DFT results

formula & system & theory & remark & result \\
\hline
the aqueous oxidation of the Ge-Ge bond of GeH2(GeH3)-GeH3 (a cluster model of germanium) by HOCl & 3 further explicit waters, etchant at 1 mol/L, one-step oxidation & LC-ωPBE-D3(BJ)/SMD//B3LYP-D4 & this method missed its lab check & reactant-complex free energy at 25 °C, referenced to the free reactants 24.9 kJ mol⁻¹; Gibbs energy of the transition state relative to the separated reactants (2 Ge-O bonds form, Ge-Ge breaks, O-Cl breaks and H transfer, 25 °C) 173.8 kJ/mol; ΔG of the product complex vs. separated reactants (25 °C) -269.6 kJ mol⁻¹ \\
Si–N bond-breaking reaction between H$_{3}$PO$_{4}$ and Si(OH)$_{2}$F-NHSiH$_{3}$ (silicon nitride in the cluster approximation) under aqueous conditions & associative attack at 1 molar etchant, with 3 more water molecules included explicitly & PBE0-D3(BJ)/SMD//B3LYP-D4 & this method missed its lab check & reactant-complex free energy at 25 °C, referenced to the free reactants 8.8 kJ mol⁻¹; Gibbs free energy change at 25 °C from the separated reactants to transition state 1 (Si-O bond-forming step) 30.2 kJ mol⁻¹; ΔG of the first intermediate (adduct) vs. separated reactants at 25 °C 17.3 kJ mol⁻¹; ΔG‡(TS2, H transfer) measured from the separated reactants at 25 °C 25.1 kJ mol⁻¹; free energy of intermediate 2 (an adduct) with respect to the isolated reactants at 25 °C -1.6 kJ mol⁻¹; ΔG‡ for Si-N bond cleavage via TS3 measured from the separated reactants at 25 °C 18.9 kJ mol⁻¹ \\
Si–Si bond cleavage in Si(SiH$_{3}$)(OH)$_{2}$-SiH$_{3}$ (a cluster model of silicon) via acid hydrolysis with aqueous H$_{3}$O⁺ & 3 additional explicit water molecules, 1 M etchant, direct pathway without adduct formation & ωB97M-V/SMD//B3LYP-D4 & this method missed its lab check; probably too high, as the hydronium must stay beside the bond & reactant-complex free energy at 25 °C, referenced to the free reactants 31.6 kJ mol⁻¹; transition-state free energy relative to infinitely separated reactants at 25 °C (Si–O bond forms as Si–Si bond breaks, with 3 H transfers) 136.0 kJ mol⁻¹; ΔG of the product complex vs. separated reactants (25 °C) -69.6 kJ mol⁻¹ \\
the aqueous cleavage of the Si-N bond of Si(OSiH3)(NH2)2-NHSiH3 (a cluster model of silicon oxynitride) by HF & 3 further explicit waters, etchant at 1 mol/L, associative path & r2SCAN-D4/SMD//B3LYP-D4 & this method missed its lab check & reactant-complex free energy at 25 °C, referenced to the free reactants 4.6 kJ mol⁻¹; Gibbs free energy change at 25 °C from the separated reactants to transition state 1 (Si-F bond-forming step) 12.3 kJ mol⁻¹; ΔG of the first intermediate (adduct) vs. separated reactants at 25 °C -44.3 kJ mol⁻¹; relative Gibbs energy of TS2 at 25 °C (forming Si–O bond, 2 H transfers, separated reactants = 0) 15.3 kJ mol⁻¹; free energy of intermediate 2 (an adduct) with respect to the isolated reactants at 25 °C -66.2 kJ mol⁻¹; ΔG(INT3, adduct) vs. separated reactants at 25 °C -31.4 kJ mol⁻¹ \\
water-induced Hf–N bond breaking at an oxidized hafnium nitride surface under aqueous conditions (cluster model: Hf(OH)$_{3}$-NH$_{2}$) & extra explicit H2O: 3, medium: pure water, reaction: hydrolysis & ωB97M-V/SMD//B3LYP-D4 & this method missed its lab check; includes the metal's uptake of water; the metal may hold too few waters & reactant-complex free energy at 25 °C, referenced to the free reactants -132.1 kJ mol⁻¹; activation free energy ΔG‡ for breaking the Hf-N bond at 25 °C (referenced to infinitely separated reactants) -76.6 kJ mol⁻¹; ΔG of the product complex vs. separated reactants (25 °C) -117.6 kJ mol⁻¹ \\
the aqueous cleavage of the Zr-N bond of Zr(OH)3-NH2 (a cluster model of the oxidised surface of a nitride of Zr) by HCl & 3 further explicit waters, etchant at 1 mol/L, its parts already together, a path on which the metal first binds the new group & ωB97M-V/C-PCM//B3LYP-D4 & this method missed its lab check; includes the metal's uptake of water; the metal may hold too few waters & reactant-complex free energy at 25 °C, referenced to the free reactants -180.4 kJ mol⁻¹; Gibbs free energy change at 25 °C from the separated reactants to transition state 1 (Zr-Cl bond-forming step) -145.1 kJ mol⁻¹; intermediate free energy referenced to the free reactants (bond not yet broken, entering group other than water bonded to the metal, 25 °C) -183.2 kJ mol⁻¹; ΔG‡(TS2) with respect to the separated reactants for Zr–N bond scission at 25 °C -113.9 kJ mol⁻¹; ΔG of the product complex vs. separated reactants (25 °C) -179.5 kJ mol⁻¹ \\
silicon–carbon bond scission by the OH⁻ ion in water for SiC or SiCO modeled as the cluster Si(OH)$_{2}$F-CH$_{2}$SiH$_{3}$ & associative attack at 1 molar etchant, with 3 more water molecules included explicitly & ωB97M-V/C-PCM//B3LYP-D4 & this method missed its lab check & reactant-complex free energy at 25 °C, referenced to the free reactants -23.1 kJ mol⁻¹; first transition-state Gibbs energy referenced to infinitely separated reactants (silicon–oxygen bond formation and 2 hydrogen transfers, 25 °C) 28.2 kJ mol⁻¹; free energy ΔG of the reaction intermediate referenced to infinitely separated reactants (adduct, 25 °C) -7.4 kJ mol⁻¹; Gibbs energy at 25 °C of the second transition state, where the Si–C bond is cleaved and hydrogen is transferred, referenced to infinitely separated reactants 86.0 kJ mol⁻¹; ΔG of the product complex vs. separated reactants (25 °C) -96.8 kJ mol⁻¹ \\
the aqueous cleavage of the Ge-Si bond of GeH(GeH3)(SiH3)-SiH3 (a cluster model of SiGe) by HF2⁻ & 3 further explicit waters, etchant at 1 mol/L, direct path with no adduct & r2SCAN-D4/SMD//B3LYP-D4 & this method missed its lab check & reactant-complex free energy at 25 °C, referenced to the free reactants 27.8 kJ mol⁻¹; Gibbs energy of the transition state relative to the separated reactants (Si-F forms, Ge-F forms, Ge-Si breaks and H transfer, 25 °C) 167.8 kJ/mol; ΔG of the product complex vs. separated reactants (25 °C) 37.5 kJ mol⁻¹ \\
the aqueous cleavage of the Si-N bond of Si(NH2)3-NHSiH3 (a cluster model of silicon nitride) by H2O2 (keeping its O-O bond) & 3 further explicit waters, etchant at 1 mol/L, associative path & PBE0-D3(BJ)/SMD//B3LYP-D4 & this method missed its lab check & reactant-complex free energy at 25 °C, referenced to the free reactants 4.8 kJ mol⁻¹; Gibbs free energy change at 25 °C from the separated reactants to transition state 1 (Si-O bond-forming step) 51.7 kJ mol⁻¹; ΔG of the first intermediate (adduct) vs. separated reactants at 25 °C -7.8 kJ mol⁻¹; ΔG‡(TS2, H transfer) measured from the separated reactants at 25 °C 34.6 kJ mol⁻¹; free energy of intermediate 2 (an adduct) with respect to the isolated reactants at 25 °C 27.3 kJ mol⁻¹; ΔG‡ for Si-N bond cleavage via TS3 measured from the separated reactants at 25 °C 37.6 kJ mol⁻¹ \\
the aqueous cleavage of the Si-O bond of Si(OH)3-OSO2OH (a cluster model of SiO2 in sulfuric acid) by water & 3 further explicit waters, in pure water, associative path & ωB97M-V/SMD//B3LYP-D4 & this method missed its lab check & reactant-complex free energy at 25 °C, referenced to the free reactants -35.3 kJ mol⁻¹; Gibbs free energy change at 25 °C from the separated reactants to transition state 1 (Si-O bond-forming step) -16.0 kJ mol⁻¹; free energy ΔG of the reaction intermediate referenced to infinitely separated reactants (adduct, 25 °C) -18.9 kJ mol⁻¹; relative Gibbs energy of TS2 (Si-O cleavage and H transfer, 25 °C, separated reactants = 0) 2.2 kJ mol⁻¹; ΔG of the product complex vs. separated reactants (25 °C) -44.4 kJ mol⁻¹ \\
reaction of H$_{3}$O⁺(aq) with the TiO$_{2}$ model cluster Ti(OH)$_{3}$-OTi(OH)$_{3}$ that hydrolyzes the Ti–O bond & 3 additional explicit water molecules, 1 M etchant, hydrolysis & LC-ωPBE-D3(BJ)/SMD//B3LYP-D4 & this method missed its lab check; includes the metal's uptake of water; the metal may hold too few waters; forms with a further bridge, which can be much lower, were left out & reactant-complex free energy at 25 °C, referenced to the free reactants 7.8 kJ mol⁻¹; activation free energy ΔG‡ for breaking the Ti-O bond at 25 °C (referenced to infinitely separated reactants) 44.8 kJ mol⁻¹; ΔG of the product complex vs. separated reactants (25 °C) 33.5 kJ mol⁻¹ \\
oxidative attack of the aqueous HO$_{2}$⁻ ion on the Si–Ge bond of Si(OSiH$_{3}$)$_{3}$-GeH$_{3}$ (a model cluster for SiGe covered by its native oxide) & 1 M etchant, +3 explicit H2O, multi-step oxidation & r2SCAN-D4/SMD//B3LYP-D4 & this method missed its lab check & reactant-complex free energy at 25 °C, referenced to the free reactants 22.9 kJ mol⁻¹; free energy ΔG of the reaction intermediate referenced to infinitely separated reactants (adduct, 25 °C) -11.0 kJ mol⁻¹; Gibbs free energy of TS2 (Ge–O bond formation, Si–Ge and O–O bond cleavage, H transfer) relative to the separated reactants at 25 °C -11.0 kJ mol⁻¹; ΔG of the product complex vs. separated reactants (25 °C) -469.8 kJ mol⁻¹ \\
the aqueous cleavage of the Si-O bond of Si(OSiH3)2(NH2)-OSiH3 (a cluster model of silicon oxynitride) by H3PO4 & 3 further explicit waters, etchant at 1 mol/L, associative path & r2SCAN-D4/SMD//B3LYP-D4 & this method missed its lab check & reactant-complex free energy at 25 °C, referenced to the free reactants 5.2 kJ mol⁻¹; Gibbs free energy difference ΔG at 25 °C of transition state 1 (Si-O formation accompanied by H transfer) with respect to the sum of the isolated reactants 36.4 kJ mol⁻¹; ΔG of the first intermediate (adduct) vs. separated reactants at 25 °C -25.7 kJ mol⁻¹; relative free energy of TS2 at 25 °C (Si-O bond formation, separated reactants taken as zero) 23.0 kJ mol⁻¹; free energy of intermediate 2 (an adduct) with respect to the isolated reactants at 25 °C -0.6 kJ mol⁻¹; free energy of the third transition state (3 hydrogen transfers) relative to the isolated reactants at 25 °C 12.0 kJ mol⁻¹ \\
aqueous cleavage of the Si-C bond of Si(OH)3-C≡CH (a cluster model of a low-k film, as made or after a plasma) by HF & associative attack at 1 molar etchant, with 3 more water molecules included explicitly & DLPNO-CCSD(T)/CBS//B3LYP-D4 plus ωB97M-V/SMD solvation & this method missed its lab check & reactant-complex free energy at 25 °C, referenced to the free reactants 20.7 kJ mol⁻¹; first transition-state Gibbs energy referenced to infinitely separated reactants (silicon–fluorine bond formation and 2 hydrogen transfers, 25 °C) 65.5 kJ mol⁻¹; free energy ΔG of the reaction intermediate referenced to infinitely separated reactants (adduct, 25 °C) 40.4 kJ mol⁻¹; G$_{rel}$ of TS2 (Si–C scission + 2 H transfers, 25 °C, zero at isolated reactants) 91.7 kJ mol⁻¹; ΔG of the product complex vs. separated reactants (25 °C) -69.5 kJ mol⁻¹ \\
aqueous cleavage of the Si-F bond of Si(OH)3-F by water (helped by F⁻) & associative attack at 1 molar etchant, with 3 more water molecules included explicitly & DLPNO-CCSD(T)/CBS//B3LYP-D4 plus ωB97M-V/SMD solvation & this method missed its lab check & reactant-complex free energy at 25 °C, referenced to the free reactants 5.9 kJ mol⁻¹; Gibbs free energy change at 25 °C from the separated reactants to transition state 1 (Si-O bond-forming step) 39.0 kJ mol⁻¹; ΔG of the first intermediate (adduct) vs. separated reactants at 25 °C 33.8 kJ mol⁻¹; free energy of intermediate 2 (an adduct) with respect to the isolated reactants at 25 °C 35.2 kJ mol⁻¹; Gibbs energy ΔG at 25 °C of transition state 3 (silicon–fluorine bond cleavage accompanied by hydrogen transfer) referenced to infinitely separated reactants 66.7 kJ mol⁻¹; ΔG of the product complex vs. separated reactants (25 °C) 34.3 kJ mol⁻¹ \\
neutral Si–Ge bond hydrolysis in Si(GeH$_{3}$)$_{2}$(OH)–GeH$_{3}$ (SiGe cluster model) in water & extra explicit H2O: 3, medium: pure water, mechanism: associative & ωB97M-V/C-PCM//B3LYP-D4 & this method missed its lab check & reactant-complex free energy at 25 °C, referenced to the free reactants 18.9 kJ mol⁻¹; ΔG of the first intermediate (adduct) vs. separated reactants at 25 °C 87.3 kJ mol⁻¹; ΔG‡(TS2, H transfer) measured from the separated reactants at 25 °C 95.8 kJ mol⁻¹; free energy of intermediate 2 (an adduct) with respect to the isolated reactants at 25 °C 91.2 kJ mol⁻¹; Gibbs energy ΔG at 25 °C of transition state 3 (silicon–germanium bond cleavage accompanied by hydrogen transfer) referenced to infinitely separated reactants 96.0 kJ mol⁻¹; ΔG(INT3) vs. separated reactants (bond broken, new group on the center, 25 °C) 78.7 kJ mol⁻¹ \\
aqueous cleavage of the B-O bond of B(OH)2-OSi(OH)3 (a cluster model of borosilicate glass) by HF2⁻ with NH4⁺ & 3 extra explicit H2O, [preassociated etchant] = 1 M, associative mechanism & r2SCAN-D4/SMD//B3LYP-D4 & this method missed its lab check & reactant-complex free energy at 25 °C, referenced to the free reactants 3.1 kJ mol⁻¹; Gibbs free energy change at 25 °C from the separated reactants to transition state 1 (B-F bond-forming step) 26.1 kJ mol⁻¹; ΔG of the first intermediate (adduct) vs. separated reactants at 25 °C 3.5 kJ mol⁻¹; TS2 free energy vs. free reactants (2 H transfers, 25 °C) 13.0 kJ mol⁻¹; free energy of intermediate 2 (an adduct) with respect to the isolated reactants at 25 °C 15.0 kJ mol⁻¹; ΔG‡ for B-O bond cleavage via TS3 measured from the separated reactants at 25 °C 31.0 kJ mol⁻¹ \\
Zr–N bond cleavage in Zr(OH)$_{3}$-NH$_{2}$ (a cluster model of an oxidized zirconium nitride surface) by HF in aqueous solution & with 3 extra explicit water molecules and 1 M etchant, route where the new group first attaches to the metal & ωB97M-V/C-PCM//B3LYP-D4 & this method missed its lab check; includes the metal's uptake of water; the metal may hold too few waters & reactant-complex free energy at 25 °C, referenced to the free reactants -140.3 kJ mol⁻¹; Gibbs free energy change at 25 °C from the separated reactants to transition state 1 (Zr-F bond-forming step) -98.7 kJ mol⁻¹; intermediate free energy referenced to the free reactants (bond not yet broken, entering group other than water bonded to the metal, 25 °C) -182.8 kJ mol⁻¹; ΔG‡(TS2) with respect to the separated reactants for Zr–N bond scission at 25 °C -121.8 kJ mol⁻¹; ΔG of the product complex vs. separated reactants (25 °C) -169.4 kJ mol⁻¹ \\
aqueous-phase F⁻ attack that cleaves the Si–N bond of the SiN_x model cluster Si(OH)$_{3}$-NHSiH$_{3}$ & 1 further explicit water, etchant at 1 mol/L, associative path & LC-ωPBE-D3(BJ)/SMD//B3LYP-D4 & this method missed its lab check; with so few waters the separated reactants lie too high, so the etchant seems too reactive & reactant-complex free energy at 25 °C, referenced to the free reactants -9.9 kJ mol⁻¹; Gibbs free energy change at 25 °C from the separated reactants to transition state 1 (Si-F bond-forming step) 13.3 kJ mol⁻¹; ΔG of the first intermediate (adduct) vs. separated reactants at 25 °C -4.6 kJ mol⁻¹; free energy of intermediate 2 (an adduct) with respect to the isolated reactants at 25 °C 40.1 kJ mol⁻¹; ΔG of the product complex vs. separated reactants (25 °C) -16.3 kJ mol⁻¹ \\
HO$_{2}$⁻ oxidation of the germanium–hydrogen bond of GeH(GeH$_{3}$)$_{2}$-H, a cluster representing germanium, in aqueous medium & +2 explicit H2O, 1 M etchant, 1-step oxidation & ωB97M-V/SMD//B3LYP-D4 & this method missed its lab check & reactant-complex free energy at 25 °C, referenced to the free reactants 26.7 kJ mol⁻¹; ΔG of the product complex vs. separated reactants (25 °C) -331.0 kJ mol⁻¹ \\
Ge–Ge bond scission in GeH$_{2}$(GeH$_{3}$)-GeH$_{3}$ (Ge cluster model) by aqueous HF$_{2}$⁻ in the presence of NH$_{4}$⁺ & 3 more waters included explicitly, 1 mol dm⁻³ etchant with its components already associated, proceeds directly with no adduct & LC-ωPBE-D3(BJ)/SMD//B3LYP-D4 & this method missed its lab check & reactant-complex free energy at 25 °C, referenced to the free reactants 23.8 kJ mol⁻¹; Gibbs energy of the first intermediate relative to the separated reactants (with the bond broken and a new group on the center, 25 °C) 167.6 kJ/mol; Gibbs free energy change at 25 °C from the separated reactants to the second intermediate, with the bond broken and a new group bonded to the central atom 166.8 kJ mol⁻¹; ΔG of the product complex vs. separated reactants (25 °C) 34.4 kJ mol⁻¹ \\
Ta–N bond scission in TaO(OH)$_{2}$-NHTaO(OH)$_{2}$ (oxidized Ta nitride surface cluster) by aqueous HF in the presence of H$_{3}$O⁺ & 3 extra explicit H2O, [preassociated etchant] = 1 M, via initial coordination of the entering group to the metal & ωB97M-V/SMD//B3LYP-D4 & this method missed its lab check; includes the metal's uptake of water; the metal may hold too few waters; forms with a further bridge, which can be much lower, were left out & reactant-complex free energy at 25 °C, referenced to the free reactants -122.3 kJ mol⁻¹; Gibbs free energy difference ΔG at 25 °C of transition state 1 (Ta-F formation accompanied by H transfer) with respect to the sum of the isolated reactants -111.5 kJ mol⁻¹; intermediate free energy referenced to the free reactants (bond not yet broken, entering group other than water bonded to the metal, 25 °C) -178.7 kJ mol⁻¹; ΔG‡(TS2) with respect to the separated reactants for Ta–N bond scission at 25 °C -124.1 kJ mol⁻¹; ΔG of the product complex vs. separated reactants (25 °C) -226.4 kJ mol⁻¹ \\
aqueous cleavage of the Si-C bond of Si(OH)3-C≡CH (a cluster model of a low-k film, as made or after a plasma) by F⁻ & associative attack at 1 molar etchant, with 3 more water molecules included explicitly & ωB97M-V/SMD//B3LYP-D4 & this method missed its lab check & reactant-complex free energy at 25 °C, referenced to the free reactants 9.1 kJ mol⁻¹; Gibbs free energy change at 25 °C from the separated reactants to transition state 1 (Si-F bond-forming step) 28.1 kJ mol⁻¹; ΔG of the first intermediate (adduct) vs. separated reactants at 25 °C 11.8 kJ mol⁻¹; Gibbs energy of the second transition state relative to the separated reactants (Si-C breaks, 25 °C) 47.2 kJ/mol; Gibbs free energy change at 25 °C from the separated reactants to the second intermediate, with the bond broken and a new group bonded to the central atom 22.7 kJ mol⁻¹; free energy of the third transition state (2 hydrogen transfers) relative to the isolated reactants at 25 °C 33.5 kJ mol⁻¹ \\
aqueous Si(OSiH$_{3}$)F$_{2}$-OSiH$_{3}$ + F⁻ reaction (Si–O cleavage, SiO$_{2}$ cluster model) & associative attack at 1 molar etchant, with 3 more water molecules included explicitly & DLPNO-CCSD(T)/CBS//B3LYP-D4 plus ωB97M-V/SMD solvation & this method missed its lab check & reactant-complex free energy at 25 °C, referenced to the free reactants 22.1 kJ mol⁻¹; ΔG of the first intermediate (adduct) vs. separated reactants at 25 °C -4.1 kJ mol⁻¹; relative free energy of TS2 at 25 °C (Si-O bond formation, separated reactants taken as zero) 22.0 kJ mol⁻¹; free energy of intermediate 2 (an adduct) with respect to the isolated reactants at 25 °C 20.2 kJ mol⁻¹; free energy of the third transition state (3 hydrogen transfers) relative to the isolated reactants at 25 °C 70.3 kJ mol⁻¹; ΔG(INT3, adduct) vs. separated reactants at 25 °C 44.7 kJ mol⁻¹ \\
the aqueous cleavage of the Si-O bond of Si(OH)2-O in the ring Si(OH)2O(SiH2O)3 (a cluster model of SiO2) by HF with H3O⁺ & 3 further explicit waters, etchant at 1 mol/L, its parts already together, associative path & ωB97M-V/C-PCM//B3LYP-D4 & this method missed its lab check & reactant-complex free energy at 25 °C, referenced to the free reactants 27.8 kJ mol⁻¹; first transition-state Gibbs energy referenced to infinitely separated reactants (silicon–fluorine bond formation and 3 hydrogen transfers, 25 °C) 76.8 kJ mol⁻¹; free energy ΔG of the reaction intermediate referenced to infinitely separated reactants (adduct, 25 °C) 32.1 kJ mol⁻¹; ΔG(TS2, Si–O cleavage + 2 H transfers) vs. separated reactants at 25 °C 61.9 kJ mol⁻¹; ΔG of the product complex vs. separated reactants (25 °C) 21.7 kJ mol⁻¹ \\
the aqueous cleavage of the Si-O bond of Si(OH)F2-OH by OH⁻ & 3 further explicit waters, etchant at 1 mol/L, associative path & ωB97M-V/SMD//B3LYP-D4 & this method missed its lab check & reactant-complex free energy at 25 °C, referenced to the free reactants -36.2 kJ mol⁻¹; Gibbs free energy difference ΔG at 25 °C of transition state 1 (Si-O formation accompanied by H transfer) with respect to the sum of the isolated reactants 19.0 kJ mol⁻¹; free energy ΔG of the reaction intermediate referenced to infinitely separated reactants (adduct, 25 °C) -56.5 kJ mol⁻¹; ΔG(TS2, Si–O cleavage + 2 H transfers) vs. separated reactants at 25 °C 17.2 kJ mol⁻¹; ΔG of the product complex vs. separated reactants (25 °C) -56.6 kJ mol⁻¹ \\
the aqueous cleavage of the Si-H bond of Si(GeH3)F2-H (a cluster model of SiGe) by F⁻ & 3 further explicit waters, etchant at 1 mol/L, associative path & LC-ωPBE-D3(BJ)/SMD//B3LYP-D4 & this method missed its lab check & reactant-complex free energy at 25 °C, referenced to the free reactants 46.7 kJ mol⁻¹; ΔG of the first intermediate (adduct) vs. separated reactants at 25 °C -5.8 kJ mol⁻¹; Gibbs energy of the second transition state relative to the separated reactants (Si-O forms and Si-F breaks, 25 °C) 56.2 kJ/mol; free energy of intermediate 2 (an adduct) with respect to the isolated reactants at 25 °C 26.7 kJ mol⁻¹; TS3 free energy referenced to the free reactants (Si-F bond making, 25 °C) 68.0 kJ mol⁻¹; ΔG(INT3, adduct) vs. separated reactants at 25 °C 21.0 kJ mol⁻¹ \\
aqueous-phase Si–Si bond scission by water (aided by NH$_{3}$) in the SiH$_{2}$(SiH$_{3}$)-SiH$_{3}$ cluster model of Si & associative attack at 1 molar etchant, with 3 more water molecules included explicitly & ωB97M-V/C-PCM//B3LYP-D4 & this method missed its lab check & reactant-complex free energy at 25 °C, referenced to the free reactants 35.7 kJ mol⁻¹; Gibbs free energy change at 25 °C from the separated reactants to transition state 1 (Si-O bond-forming step) 81.1 kJ mol⁻¹; ΔG of the first intermediate (adduct) vs. separated reactants at 25 °C 75.1 kJ mol⁻¹; free energy of the second transition state (Si–Si bond breaking) with respect to the isolated reactants at 25 °C 90.6 kJ mol⁻¹; Gibbs free energy change at 25 °C from the separated reactants to the second intermediate, with the bond broken and a new group bonded to the central atom 76.7 kJ mol⁻¹; ΔG‡ for H transfer via TS3 measured from the separated reactants at 25 °C 78.5 kJ mol⁻¹ \\
the aqueous cleavage of the Si-O bond of Si(OH)2-O in the ring Si(OH)2O(SiH2O)2 (a cluster model of strained SiO2) by OH⁻ & 3 further explicit waters, etchant at 1 mol/L, associative path & ωB97M-V/C-PCM//B3LYP-D4 & this method missed its lab check & reactant-complex free energy at 25 °C, referenced to the free reactants -21.3 kJ mol⁻¹; first transition-state Gibbs energy referenced to infinitely separated reactants (silicon–oxygen bond formation and 2 hydrogen transfers, 25 °C) 33.6 kJ mol⁻¹; free energy ΔG of the reaction intermediate referenced to infinitely separated reactants (adduct, 25 °C) -0.8 kJ mol⁻¹; ΔG‡(TS2) with respect to the separated reactants for Si–O bond scission at 25 °C 9.8 kJ mol⁻¹; ΔG of the product complex vs. separated reactants (25 °C) -35.0 kJ mol⁻¹ \\
aqueous-phase F⁻ attack that cleaves the Si–N bond of the SiN_x model cluster Si(NH$_{2}$)F$_{2}$-NHSiH$_{3}$ & associative attack at 1 molar etchant, with 3 more water molecules included explicitly & DLPNO-CCSD(T)/CBS//B3LYP-D4 plus ωB97M-V/SMD solvation & this method missed its lab check & reactant-complex free energy at 25 °C, referenced to the free reactants 29.1 kJ mol⁻¹; Gibbs free energy change at 25 °C from the separated reactants to transition state 1 (Si-O bond-forming step) 58.5 kJ mol⁻¹; ΔG of the first intermediate (adduct) vs. separated reactants at 25 °C 34.7 kJ mol⁻¹; TS2 free energy vs. free reactants (2 H transfers, 25 °C) 61.6 kJ mol⁻¹; free energy of intermediate 2 (an adduct) with respect to the isolated reactants at 25 °C 27.0 kJ mol⁻¹; free energy of the third transition state (2 hydrogen transfers) relative to the isolated reactants at 25 °C 31.1 kJ mol⁻¹ \\
the aqueous cleavage of the Ge-S bond of GeH2(OH)-SGeH3 (a cluster model of GeS2) by HBr & 3 further explicit waters, etchant at 1 mol/L, its parts already together, direct path with no adduct & ωB97M-V/SMD//B3LYP-D4 & this method missed its lab check & reactant-complex free energy at 25 °C, referenced to the free reactants 12.4 kJ mol⁻¹; G(TS) − G(separated reactants) at 25 °C for forming Ge-Br, breaking Ge-S and transferring H 73.6 kJ mol⁻¹; ΔG of the product complex vs. separated reactants (25 °C) 34.1 kJ mol⁻¹ \\
aqueous oxidation of the Si-As bond of Si(OH)3-AsH2 (a cluster model of arsenic-doped silicon) by H2O2 & 1 M etchant, +3 explicit H2O, multi-step oxidation & ωB97M-V/SMD//B3LYP-D4 & this method missed its lab check & reactant-complex free energy at 25 °C, referenced to the free reactants 17.8 kJ mol⁻¹; ΔG of the first intermediate (adduct) vs. separated reactants at 25 °C 74.2 kJ mol⁻¹; free energy of intermediate 2 (an adduct) with respect to the isolated reactants at 25 °C 57.5 kJ mol⁻¹; Gibbs energy of the third transition state relative to the separated reactants (As-O forms, Si-As breaks, O-O breaks and H transfer, 25 °C) 96.6 kJ/mol; ΔG of the product complex vs. separated reactants (25 °C) -385.0 kJ mol⁻¹ \\